| formula | case | theory | remark | result |
|---|---|---|---|---|
| bare Cu(111) | reaction PhCOOH → C7H5O2* + H* (by O-H scission; PhCOOH = benzoic acid), 0.88 nm² cell | RPBE//r2SCAN+rVV10 | not checked against measurements | reaction energy to the adsorbed products relative to the separated reactants (annealed surface) 0.11 eV |
| the reaction CH3CCCCH3* → CH3CCCCH2* + H* on Al/Rh-terminated RhAl(110) | - | RPBE//rev-vdW-DF2 | not checked against measurements | ΔE of reaction with adsorbates at infinite separation -0.06 eV |
| amorphous SiO2 with 4.1 F per nm² | reaction HfCp(NMe2)3 → Hf(C5H5)(NMe2)2* + NMe2* (opening one of the surface's Si-O bonds; HfCp(NMe2)3 = (cyclopentadienyl)tris(dimethylamido)hafnium), 1.45 nm² cell | optB88-vdW//r2SCAN+rVV10 | not checked against measurements; one patch of a glass that a learned potential made; the slab has a lower form | reaction energy from the separated reactants to the adsorbed products -1.81 eV |
| CF₂C(O)O* dissociation to CFC(O)O* + F* at the (111) surface of iridium | - | RPBE//rev-vdW-DF2 | not checked against measurements | ΔE of reaction with adsorbates at infinite separation -0.25 eV |
| otherwise clean Si(001)-2×1 with one P atom substituted at the nearest equivalent top-layer site that is not bonded to the site | reaction SiH2* → SiH* + H* (decomposition of an adsorbed fragment; the group's H moves to a surface Si atom that is bonded to its site) bridging neighbouring atoms of two dimers in one row (Si and Si), surface cell area 2.36 nm² | r2SCAN+rVV10 | not checked against measurements; a structure isn't fully relaxed | energy change of the reaction 0.10 eV |
| BH₂F* dissociation to BH₂* + F* at the (110) surface of molybdenum | - | rev-vdW-DF2 | not checked against measurements | ΔE of reaction with adsorbates at infinite separation -0.27 eV |
| reaction cyclo[C(C(C)(CH2))CCC(CH2)CHCH]* → cyclo[C(CH2)CCCCHCH]* + CH2CC* on Ru(10-15) | - | optB88-vdW//rev-vdW-DF2 | not checked against measurements | ΔE of reaction with adsorbates at infinite separation 0.49 eV |
| I loss from SiI₃N(C(CH₃)(NCH(CH₃)₂))(CH(CH₃)₂)* to give SiI₂N(C(CH₃)(NCH(CH₃)₂))(CH(CH₃)₂)* and I* on Ni-terminated δ-Ni₂Si(100) (cell with b < a < c) | - | r2SCAN+rVV10//rev-vdW-DF2 | not checked against measurements; a lower, chelated state may have been missed | ΔE of reaction with adsorbates at infinite separation -2.14 eV |